- SiC (P63mc), interstitial He at the C core of the basal 90° Shockley partial, 4H polytype, Burgers vector 1/3⟨1-100⟩, line along ⟨11-20⟩, glide plane (0001), core structure: glide set, with the single-period reconstruction, one defect per 12.3 Å of line: DFT-r2SCAN distance from He to its nearest atom (in the bulk, charge 0) 2.01 Å, Löwdin charge of He (in the bulk, charge 0) 0.11 e, relaxation volume (in the bulk, charge 0) 3.5 Å³